{"compound": "Sc3BiSbTe", "space_group": "P2/c", "system": "periodic 2/2 multilayer", "method": "r2SCAN", "mean distance from Sb to its 6 nearest neighbours [Å]": 2.920, "mean distance from Bi to its 6 nearest neighbours [Å]": 2.972}